Formula	Space group	System	Method	Remark	Result
Sr2Al2Si2PN5	P1	-	vdW-DF3-opt1	-	m_h* (harmonic average over directions) 0.888 mₑ
CuZn5	R32	-	HISS	-	cell volume per atom 13.9 Å³ per atom
BaMg2AgIn	I4mm	-	DFT-r2SCAN	-	average DOS within approximately ±0.2 eV of the Fermi level 0.776 states/eV per atom; direction-averaged Drude plasma frequency 4.704 eV; basal-plane Drude plasma energy ħω_p 4.815 eV; bare c-axis plasma frequency ω_p,c 4.472 eV; ⟨ρλ⟩ (orientational average) 13.10 10⁻¹⁶ Ω m²; resistivity–mean free path product in the basal plane 11.36 10⁻¹⁶ Ω m²
PdAuZn	Cm	(001)-plane biaxial strain: -0.75%	DFT-r2SCAN	-	cell volume per atom 15.2 Å³ per atom
HfSn4Se9Te	P3m1	-	DFT (LDA)	-	cell volume per atom 24.9 Å³ per atom
Mn2BiS	R-3m	-	SevenNet-l3i5 (machine-learned potential)	-	lowest optical phonon frequency at Γ (imaginary shown as negative) 42.26 1/cm
MoAu3	P63/mmc	-	DFT-PBEsol	-	lowest optical phonon frequency at Γ (imaginary shown as negative) -25.54 1/cm
CdAgZn	P-6m2	-	DFT-PBEsol	-	cell volume per atom 17.0 Å³ per atom
stannite Cu2CdGeTe4	-	-	DFT-PBEsol	without LO-TO splitting	highest-frequency Γ mode without LO–TO splitting 220 1/cm
Ag3CuCl4	I-42m	(100)-plane biaxial strain: +3.6%	DD-r2SCANH	-	calculated E_g^dir 3.064 eV
ordered Ag2SnSTe1.5Se0.5	P1	-	DFT (LDA)	-	ΔH_f -0.13 eV atom⁻¹
Nb3Mo2WRu3Ni3	P-1	-	DFT-PBEsol	-	average DOS within approximately ±0.4 eV of the Fermi level 0.777 states/eV per atom; G_H 100.5 GPa; modulus of elasticity (Hill average) 267.1 GPa; largest normal-mode wavenumber at the simulation cell's Brillouin-zone center 260.8 1/cm; enthalpy of mixing ΔH_mix from the Pmmm end members NbMoRuNi and NbWRuNi -0.913 meV atom⁻¹; Poisson's ratio ν_H in the Hill approximation 0.329